{"compound": "KRb3SeSO6", "space_group": "P3m1, no. 156", "method": "r2SCAN+D3(BJ)", "remark": "doubtful", "directional harmonic mean hole mass ⟨1/mh*⟩⁻¹ [m_e]": 6.103}
{"compound": "NaAuI2", "space_group": "P63/mmc", "method": "PBEsol", "remark": "doubtful", "directional harmonic mean hole mass ⟨1/mh*⟩⁻¹ [m_e]": 1.352}
{"compound": "Cs2Au2Se3S", "space_group": "Amm2, no. 38", "method": "PBEsol", "directional harmonic mean hole mass ⟨1/mh*⟩⁻¹ [m_e]": 0.951, "shear modulus (VRH average) [GPa]": 11.31, "E_Hill [GPa]": 29.02, "νH": 0.283, "polycrystalline longitudinal sound velocity [km/s]": 2.438}
{"compound": "Rb2SeO2F4", "space_group": "I4/mmm, no. 139", "method": "MS-PBEl", "remark": "doubtful", "directional harmonic mean hole mass ⟨1/mh*⟩⁻¹ [m_e]": 8.597}
{"compound": "AgAuBr2Cl2", "space_group": "P-1, no. 2", "method": "HSE06+D3(BJ)", "directional harmonic mean hole mass ⟨1/mh*⟩⁻¹ [m_e]": 1.038, "excess enthalpy over a mechanical mixture of C2/c AgAuCl4 and C2/c AgAuBr4 [meV per atom]": 3.140}
{"compound": "CuBiHfS4", "space_group": "Imma, no. 74", "method": "PBEsol", "remark": "doubtful: the gap is so narrow that the bands may be inverted", "directional harmonic mean hole mass ⟨1/mh*⟩⁻¹ [m_e]": 0.609}
{"compound": "ScIn2BN4", "space_group": "C2/m, no. 12", "method": "PBEsol", "remark": "doubtful", "directional harmonic mean hole mass ⟨1/mh*⟩⁻¹ [m_e]": 0.668}
{"compound": "HfSnGe2O8", "space_group": "Pmmm, no. 47", "method": "PBEsol", "directional harmonic mean hole mass ⟨1/mh*⟩⁻¹ [m_e]": 1.518, "shear modulus (VRH average) [GPa]": 109.8, "E_Hill [GPa]": 281.9, "νH": 0.284, "polycrystalline longitudinal sound velocity [km/s]": 7.083}
{"compound": "Be2Zn2TeS3", "space_group": "Pm", "method": "PBEsol", "remark": "doubtful", "directional harmonic mean hole mass ⟨1/mh*⟩⁻¹ [m_e]": 0.432}
{"compound": "Sc2InAlN4", "space_group": "Cmmm, no. 65", "method": "PBEsol", "directional harmonic mean hole mass ⟨1/mh*⟩⁻¹ [m_e]": 0.299, "shear modulus (VRH average) [GPa]": 144.6, "E_Hill [GPa]": 352.6, "νH": 0.219, "polycrystalline longitudinal sound velocity [km/s]": 8.535}
{"compound": "Li2Be2PSb", "space_group": "P4mm, no. 99", "method": "r2SCAN", "directional harmonic mean hole mass ⟨1/mh*⟩⁻¹ [m_e]": 0.282}
{"compound": "K4Na3AgO4", "space_group": "I-42m", "method": "WC", "remark": "doubtful", "directional harmonic mean hole mass ⟨1/mh*⟩⁻¹ [m_e]": 2.513}
{"compound": "MgPbSeS", "space_group": "P1", "method": "rMS-RPBEl", "directional harmonic mean hole mass ⟨1/mh*⟩⁻¹ [m_e]": 0.771}
{"compound": "CrCdGaF6", "space_group": "P312", "method": "r2SCAN", "remark": "doubtful: two programs disagree under PBEsol", "directional harmonic mean hole mass ⟨1/mh*⟩⁻¹ [m_e]": 2.063}
{"compound": "LiIn2BiI6", "space_group": "R3, no. 146", "method": "PBEsol", "directional harmonic mean hole mass ⟨1/mh*⟩⁻¹ [m_e]": 0.687, "shear modulus (VRH average) [GPa]": 4.94, "E_Hill [GPa]": 12.61, "elastic stiffness c11 [GPa]": 18.05, "elastic stiffness c12 [GPa]": 8.82}
{"compound": "Zn3CdBi2P2N8", "space_group": "P1", "method": "r2SCAN", "remark": "doubtful", "directional harmonic mean hole mass ⟨1/mh*⟩⁻¹ [m_e]": 0.549}
{"compound": "FrCsBr2Cl2", "space_group": "P-1, no. 2", "method": "PBEsol", "remark": "doubtful", "directional harmonic mean hole mass ⟨1/mh*⟩⁻¹ [m_e]": 2.143}
{"compound": "Sc2In3YN6", "space_group": "C2/m, no. 12", "method": "PBEsol", "remark": "doubtful", "directional harmonic mean hole mass ⟨1/mh*⟩⁻¹ [m_e]": 0.414}
{"compound": "CaAgSI", "space_group": "R-3m, no. 166", "method": "vdW-DF3-opt1", "directional harmonic mean hole mass ⟨1/mh*⟩⁻¹ [m_e]": 1.037}
{"compound": "Sn4PN7", "space_group": "R3, no. 146", "method": "optB88-vdW", "remark": "doubtful", "directional harmonic mean hole mass ⟨1/mh*⟩⁻¹ [m_e]": 0.511}
{"compound": "CaMg2H6", "space_group": "P4/mmm", "method": "EV93", "directional harmonic mean hole mass ⟨1/mh*⟩⁻¹ [m_e]": 0.703}
{"compound": "In4AlPAs4", "space_group": "I-4m2", "method": "r2SCAN", "directional harmonic mean hole mass ⟨1/mh*⟩⁻¹ [m_e]": 0.115}
{"compound": "Mg2CdZn3S6", "space_group": "P3m1, no. 156", "method": "LDA", "remark": "doubtful", "directional harmonic mean hole mass ⟨1/mh*⟩⁻¹ [m_e]": 0.619}
{"compound": "BaSr2Al3Sn3H3", "space_group": "R3", "method": "r2SCAN", "directional harmonic mean hole mass ⟨1/mh*⟩⁻¹ [m_e]": 0.192}
{"compound": "AgYS2", "space_group": "I41/amd", "method": "OFR2", "directional harmonic mean hole mass ⟨1/mh*⟩⁻¹ [m_e]": 0.473}
{"compound": "Li2GaF5", "space_group": "P4/mmm, no. 123", "method": "HSE06", "remark": "doubtful", "directional harmonic mean hole mass ⟨1/mh*⟩⁻¹ [m_e]": 2.842}
{"compound": "Bi4Se3STe2", "space_group": "Pm", "method": "r2SCAN+D3(BJ)", "remark": "doubtful", "directional harmonic mean hole mass ⟨1/mh*⟩⁻¹ [m_e]": 0.422}
{"compound": "post-aragonite strontium carbonate", "method": "PBEsol", "remark": "doubtful", "directional harmonic mean hole mass ⟨1/mh*⟩⁻¹ [m_e]": 1.612}
{"compound": "InGaAlAs3", "space_group": "Cm, no. 8", "method": "PBEsol", "directional harmonic mean hole mass ⟨1/mh*⟩⁻¹ [m_e]": 0.095, "shear modulus (VRH average) [GPa]": 35.55, "E_Hill [GPa]": 90.28, "νH": 0.270, "empirical-model Hv [GPa]": 5.368}
{"compound": "CsHgInI6", "space_group": "P312, no. 149", "method": "MS-B86bl", "remark": "doubtful", "directional harmonic mean hole mass ⟨1/mh*⟩⁻¹ [m_e]": 4.699}
{"compound": "In4GaP5", "space_group": "Imm2, no. 44", "method": "PBEsol", "directional harmonic mean hole mass ⟨1/mh*⟩⁻¹ [m_e]": 0.139, "shear modulus (VRH average) [GPa]": 35.24, "E_Hill [GPa]": 90.45, "νH": 0.283, "empirical-model Hv [GPa]": 5.322}
{"compound": "K3NaSe4O10", "space_group": "Pm, no. 6", "method": "PBEsol", "remark": "doubtful", "directional harmonic mean hole mass ⟨1/mh*⟩⁻¹ [m_e]": 6.569}